Nb4Se7S (P3m1) by LDA (remark: doubtful: it includes the strain energy of another functional's geometry) => energy of mixing from NbSe2 and NbS2 in the P-3m1 structure 0.830 meV/atom